Simulation summary

| formula | case | theory | mean separation of the defect's nitrogen atom from 3 neighbouring molybdenum atoms [angstrom] |
|---|---|---|---|
| 2H-MoS2 | N_S–Va_S, 2H, lattice at experimental values, defect charge 0, symmetry Cs, approximately C3v | RPBE | 1.942 |